Q: What does LAK on r2SCAN geometries give for an O atom (bonded to 2 In and 2 Ga; 4.00 Å from the defect) at an O vacancy with two H 4.2 and 7.2 Å away (charge +2; as one H on metal and a hydroxyl; the missing O was bonded to 3 Ga; the metals nearest to the vacant site are Ga at 1.9 Å, Ga at 2.2 Å, Ga at 2.3 Å, Ga at 3.0 Å and Ga at 3.0 Å) in amorphous In-Ga oxide (In:Ga = 1:5) (remark: such values missed their lab check; a learned potential made the glass)?
A: The quadrupole coupling C_Q of ¹⁷O is -2.16 MHz.

Task: estimate the LAK on r2SCAN geometries result for an O atom (bonded to 3 Ga; 3.62 Å from the defect) at an O vacancy holding one H (charge -1; as H on metal; the missing O was bonded to 1 In and 2 Ga; nearest metals Ga at 1.8 Å, In at 2.1 Å, Ga at 2.4 Å, In at 3.0 Å and Ga at 3.6 Å) in amorphous In-Ga mixed oxide with a molar In-to-Ga ratio of 1:2 (remark: such values missed their lab check; a learned potential made the glass; it may ionize in a larger cell; metals trap two of the electrons, and in HSE06 such forms are almost never as stable as charge +1).
Answer: quadrupole coupling C_Q of ¹⁷O 5.88 MHz

Q: What does r2SCAN meta-GGA give for an O atom (bonded to 1 In, 1 Ga and 1 Zn; 2.71 Å from the defect) at an O vacancy holding one H (charge -1; as H on metal; the missing O was bonded to 2 In and 2 Ga; nearest metals Ga at 1.6 Å, In at 2.1 Å, Ga at 2.2 Å, In at 2.8 Å and Zn at 3.4 Å) in amorphous In-Ga-Zn-O (In:Ga:Zn = 3:2:1) (remark: such values missed their lab check; a learned potential made the glass; it may ionize in a larger cell; metals trap two of the electrons, and in HSE06 such forms are almost never as stable as charge +1)?
A: The quadrupole coupling C_Q of ¹⁷O is 6.05 MHz and the field-gradient asymmetry η is 0.39.

Q: What does r2SCAN meta-GGA give for an O atom (bonded to 3 Ga; 2.94 Å from the defect) at an O vacancy holding one H (charge +1; as H on metal; the missing O was bonded to 3 Ga; nearest metals Ga at 1.7 Å, Ga at 1.9 Å, Ga at 2.4 Å, Ga at 3.6 Å and Ga at 3.8 Å) in amorphous In-Ga-Zn-O (In:Ga:Zn = 1:4:1) (remark: such values missed their lab check; a learned potential made the glass)?
A: The quadrupole coupling C_Q of ¹⁷O is 4.12 MHz and the field-gradient asymmetry η is 0.79.

Q: What does HSE06 on r2SCAN geometries give for an O atom (bonded to 2 In and 1 Ga; to 3 In and 1 Ga without the defect; 2.72 Å from the defect) at an O vacancy (charge +2; the missing O was bonded to 4 In; nearest metals In at 2.2 Å, In at 2.4 Å, In at 2.6 Å, In at 2.7 Å and In at 3.5 Å) in amorphous In-Ga mixed oxide with a molar In-to-Ga ratio of 2:1 (remark: such values missed their lab check; a learned potential made the glass)?
A: The quadrupole coupling C_Q of ¹⁷O is -3.78 MHz.

Task: estimate the LAK on r2SCAN geometries result for an O atom (bonded to 3 In and 1 Zn; 3.17 Å from the defect) at an O vacancy (charge 0; the missing O was bonded to 3 In and 1 Zn; nearest metals In at 1.7 Å, In at 2.2 Å, Zn at 2.3 Å, In at 2.7 Å and Zn at 3.4 Å) in amorphous In-Zn mixed oxide with a molar In-to-Zn ratio of 2:1 (remark: such values missed their lab check; a learned potential made the glass; it may ionize in a larger cell).
Answer: quadrupole coupling C_Q of ¹⁷O -3.37 MHz

Task: estimate the HSE06 on r2SCAN geometries result for an O atom (bonded to 2 In, 1 Ga and 1 Zn; 3.19 Å from the defect) at an O vacancy with one H 3.5 Å away (charge -1; as H on metal; the missing O was bonded to 3 In and 1 Zn; the metals nearest to the vacant site are Zn at 1.5 Å, Zn at 1.7 Å, Zn at 1.8 Å, Zn at 2.4 Å and Zn at 3.2 Å) in amorphous InGaZnO4 (remark: such values missed their lab check; a learned potential made the glass; metals trap two of the electrons, and in HSE06 such forms are almost never as stable as charge +1; includes a lasting rearrangement of the glass).
Answer: quadrupole coupling C_Q of ¹⁷O -3.09 MHz

Task: estimate the LAK on r2SCAN geometries result for an O atom (bonded to 3 Ga at 1.85 to 1.98 Å) in amorphous Ga-Zn mixed oxide with a molar Ga-to-Zn ratio of 2:1 (defect-free, quenched sample 7) (remark: such values missed their lab check; a learned potential made the glass).
Answer: quadrupole coupling C_Q of ¹⁷O 5.32 MHz

Q: What does HSE06 on r2SCAN geometries give for an O atom (bonded to 3 In; 2.96 Å from the defect) at an O vacancy (charge +2; the missing O was bonded to 3 In and 1 Ga; nearest metals In at 2.1 Å, In at 2.2 Å, In at 2.6 Å, Ga at 2.6 Å and In at 3.6 Å) in amorphous In-Ga mixed oxide with a molar In-to-Ga ratio of 3:1 (remark: such values missed their lab check; a learned potential made the glass)?
A: The quadrupole coupling C_Q of ¹⁷O is 6.05 MHz.

Q: What does HSE06 on r2SCAN geometries give for an O atom (bonded to 3 Ga; 2.52 Å from the defect) at an O vacancy holding one H (charge -1; as H on metal; the missing O was bonded to 3 Ga; nearest metals Ga at 1.9 Å, Ga at 2.0 Å, Ga at 2.5 Å, Ga at 2.9 Å and Zn at 3.0 Å) in amorphous Ga-Zn mixed oxide with a molar Ga-to-Zn ratio of 5:1 (remark: such values missed their lab check; a learned potential made the glass; metals trap two of the electrons; includes a lasting rearrangement of the glass)?
A: The quadrupole coupling C_Q of ¹⁷O is 5.90 MHz.

Task: estimate the r2SCAN meta-GGA result for an O atom (neighbours Zn at 1.95 Å (which has 4 O), Zn at 1.97 Å (4 O), Zn at 2.01 Å (4 O), Ga at 2.05 Å (3 O); 2.4 Å from the defect) at an O vacancy holding one H (charge -1; as H on metal; the missing O was bonded to 2 Ga and 1 Zn; nearest metals Ga at 1.4 Å, Ga at 1.6 Å, Zn at 1.7 Å, Zn at 3.2 Å and Zn at 3.3 Å) in amorphous Ga-Zn mixed oxide with a molar Ga-to-Zn ratio of 1:5 (remark: such values missed their lab check; a learned potential made the glass; it may ionize in a larger cell; metals trap two of the electrons, and in HSE06 such forms are almost never as stable as charge +1).
Answer: quadrupole coupling C_Q of ¹⁷O -2.53 MHz and field-gradient asymmetry η 0.37

Q: What does HSE06 on r2SCAN geometries give for an O atom (bonded to 2 Ga and 2 Zn; to 2 Ga and 1 Zn without the defect; 3.98 Å from the defect) at an O vacancy holding two H (charge +2; as one H on metal and a hydroxyl; the missing O was bonded to 2 Ga and 1 Zn; nearest metals Ga at 1.8 Å, Ga at 1.9 Å, Zn at 2.6 Å, Zn at 3.2 Å and Ga at 3.4 Å) in amorphous In-Ga-Zn-O (In:Ga:Zn = 1:3:6) (remark: such values missed their lab check; a learned potential made the glass)?
A: The quadrupole coupling C_Q of ¹⁷O is 4.29 MHz.

Q: What does HSE06 on r2SCAN geometries give for an O atom (bonded to 1 Ga and 3 Zn; to 1 Ga and 2 Zn without the defect; 3.79 Å from the defect) at an O vacancy (charge 0; the missing O was bonded to 2 Ga and 1 Zn; nearest metals Ga at 1.7 Å, Zn at 1.9 Å, Ga at 2.9 Å, Ga at 3.0 Å and Ga at 3.6 Å) in amorphous Ga-Zn mixed oxide with a molar Ga-to-Zn ratio of 1:1 (remark: such values missed their lab check; a learned potential made the glass; includes a lasting rearrangement of the glass)?
A: The quadrupole coupling C_Q of ¹⁷O is 2.79 MHz.

Q: What does LAK on r2SCAN geometries give for an O atom (bonded to 2 In and 2 Ga; 3.08 Å from the defect) at an O vacancy holding one H (charge +1; as H on metal; the missing O was bonded to 2 In and 2 Ga; nearest metals In at 2.1 Å, Ga at 2.2 Å, Ga at 2.4 Å, In at 2.5 Å and Zn at 2.9 Å) in amorphous In-Ga-Zn oxide (In:Ga:Zn = 2:3:1) (remark: such values missed their lab check; a learned potential made the glass)?
A: The quadrupole coupling C_Q of ¹⁷O is 3.17 MHz.

Q: What does HSE06 on r2SCAN geometries give for an O atom (bonded to 1 Ga and 2 Zn; 3.77 Å from the defect) at an O vacancy holding one H (charge -1; as H on metal; the missing O was bonded to 1 Ga and 3 Zn; nearest metals Ga at 1.8 Å, Zn at 2.1 Å, Zn at 2.2 Å, Zn at 2.8 Å and Zn at 3.2 Å) in amorphous Ga-Zn mixed oxide with a molar Ga-to-Zn ratio of 1:2 (remark: such values missed their lab check; a learned potential made the glass; metals trap two of the electrons, and in HSE06 such forms are almost never as stable as charge +1; the sign means little, as η is near 1)?
A: The quadrupole coupling C_Q of ¹⁷O is 4.85 MHz.

Task: estimate the r2SCAN with semicore states result for an O atom (bonded to 2 Ga and 1 Zn at 1.83 to 1.97 Å) in amorphous In-Ga-Zn-O (In:Ga:Zn = 1:2:1) (defect-free, quenched sample 5) (remark: such values missed their lab check; a learned potential made the glass).
Answer: quadrupole coupling C_Q of ¹⁷O 5.42 MHz

Task: estimate the LAK on r2SCAN geometries result for an O atom (bonded to 2 In and 2 Zn at 2.01 to 2.16 Å) in amorphous In-Zn mixed oxide with a molar In-to-Zn ratio of 1:3 (defect-free, quenched sample 7) (remark: such values missed their lab check; a learned potential made the glass).
Answer: quadrupole coupling C_Q of ¹⁷O -3.35 MHz

Q: What does LAK on r2SCAN geometries give for an O atom (bonded to 4 Zn at 1.93 to 2.20 Å) in amorphous In-Zn mixed oxide with a molar In-to-Zn ratio of 1:5 (defect-free, quenched sample 3) (remark: such values missed their lab check; a learned potential made the glass)?
A: The quadrupole coupling C_Q of ¹⁷O is 3.89 MHz.

Task: estimate the HSE06 on r2SCAN geometries result for an O atom (bonded to 4 In; 3.80 Å from the defect) at interstitial H (charge +1; as a hydroxyl; nearest metals Zn at 2.5 Å, Zn at 2.5 Å, In at 2.7 Å, In at 3.0 Å and In at 3.0 Å) in amorphous In-Zn oxide (In:Zn = 1:1) (remark: such values missed their lab check; a learned potential made the glass).
Answer: quadrupole coupling C_Q of ¹⁷O -3.68 MHz

Task: estimate the HSE06 on r2SCAN geometries result for an O atom (bonded to 1 In and 2 Ga; to 1 In, 2 Ga and 1 Zn without the defect; 2.48 Å from the defect) at an O vacancy holding one H (charge -1; as H on metal; the missing O was bonded to 2 Ga and 2 Zn; nearest metals Ga at 1.8 Å, Zn at 2.2 Å, Ga at 2.4 Å, Zn at 3.3 Å and Ga at 3.6 Å) in amorphous In-Ga-Zn-O (In:Ga:Zn = 1:3:2) (remark: such values missed their lab check; a learned potential made the glass; metals trap two of the electrons, and in HSE06 such forms are almost never as stable as charge +1).
Answer: quadrupole coupling C_Q of ¹⁷O 5.08 MHz

Task: estimate the r2SCAN meta-GGA result for an O atom (bonded to 1 In, 1 Ga and 2 Zn; 3.38 Å from the defect) at an O vacancy (charge +2; the missing O was bonded to 2 In and 1 Zn; nearest metals In at 2.3 Å, Zn at 2.6 Å, Zn at 2.8 Å, In at 2.9 Å and Zn at 3.2 Å) in amorphous In-Ga-Zn-O (In:Ga:Zn = 2:1:2) (remark: such values missed their lab check; a learned potential made the glass).
Answer: quadrupole coupling C_Q of ¹⁷O 2.22 MHz and field-gradient asymmetry η 0.50

Q: What does LAK on r2SCAN geometries give for an O atom (bonded to 4 In at 2.11 to 2.21 Å) in In2O3 in the amorphous phase (defect-free, quenched sample 5) (remark: such values missed their lab check; a learned potential made the glass)?
A: The quadrupole coupling C_Q of ¹⁷O is -1.47 MHz.

Q: What does LAK on r2SCAN geometries give for an O atom (bonded to 1 In and 3 Zn at 1.97 to 2.19 Å) in amorphous In-Zn mixed oxide with a molar In-to-Zn ratio of 1:2 (defect-free, quenched sample 3) (remark: such values missed their lab check; a learned potential made the glass)?
A: The quadrupole coupling C_Q of ¹⁷O is -1.96 MHz.

Q: What does LAK on r2SCAN geometries give for an O atom (bonded to 2 In, 1 Ga and 1 Zn; 3.04 Å from the defect) at an O vacancy (charge 0; the missing O was bonded to 2 In, 1 Ga and 1 Zn; nearest metals In at 1.7 Å, Zn at 1.9 Å, Ga at 2.1 Å, In at 2.7 Å and Zn at 3.7 Å) in amorphous In-Ga-Zn oxide (In:Ga:Zn = 2:1:3) (remark: such values missed their lab check; a learned potential made the glass)?
A: The quadrupole coupling C_Q of ¹⁷O is -3.40 MHz.